Calculated properties

At the r²SCAN level, Sr4In6O12Te [I-43m] shows a lowest optical phonon at the zone centre (negative if imaginary) of 26.22 cm⁻¹.
According to PET-OMAD-S (machine-learned potential), InPS₂Se₂ [P1] has a volume of 25.6 Å³ per atom.
At the GGA-PBEsol level, WMoRhPt [Pmmm] (remark: without LO-TO splitting) shows a top optical phonon of 213 cm⁻¹.
At the r²SCAN level, ordered AgIn₀.₅Ga₀.₅SeTe [C2] shows a volume of 29.3 Å³ per atom.
At the LAK level, B₂NSb [I4̄2d] shows a theoretical band gap of 1.68 eV.
Experimentally, Rb2PbCl6 (Fm-3m) has a formation enthalpy of -1293 kJ/mol, or -1.489 eV/atom (single crystal, 298 K). According to GGA-PBEsol, Rb₂PbCl₆ [Fm3̄m] has an energy of formation of -1.36 eV per atom.
At the LDA level, RhCu3 [Cmmm] shows a volume of 11.7 Å³ per atom.
According to r²SCAN, ordered Hf₂In₀.₅Ga₀.₅N [P6̄m2] has an energy of formation of -1.18 eV per atom.
At the HISS+SOC level, Co₂WSi₃ [P4̄m2] shows a volume of 13.0 Å³ per atom.
At the PET-MAD-S 1.6 (machine-learned potential) level, ScCu₃Al₂O₆ [P3̄m1] shows a shear modulus (Hill average) of 71.84 GPa, a Young's modulus (Hill average) of 188.6 GPa, an elastic constant C11 of 259.6 GPa, an elastic constant C12 of 83.81 GPa, an elastic constant C13 of 92.80 GPa and an elastic constant C33 of 527.4 GPa.
At the LDA level, TiZrSn2Sb2 [P4mm] shows a volume of 21.7 Å³ per atom.
According to LDA, PdCoO₂ delafossite has a density of states within about 0.2 eV of the Fermi level of 0.211 states/eV per atom and a mean Fermi velocity of 4.052 10⁵ m/s.
According to OFR2, HfRuRh₂B [P4/mmm] has an energy of formation of -0.66 eV per atom.
At the r²SCAN level, InGa₂P₃ [C222] (remark: without LO-TO splitting) shows a top optical phonon of 375 cm⁻¹.
At the PET-MAD-S 1.6 (machine-learned potential) level, Ta6W4CuRh [I4/mmm] shows a bulk modulus of 195 GPa.
According to r²SCAN, ZrPd₂Mg [Fm3̄m] has a lowest optical phonon at the zone centre (negative if imaginary) of 88.83 cm⁻¹.